When ZrTa4H5 in Cccm is calculated with r2SCAN, the volume is 10.6 Å³/atom.

We ran r2SCAN on ErMgTl intermetallic in P$\bar{6}$2m and found that its volume is 24.6 Å³/atom.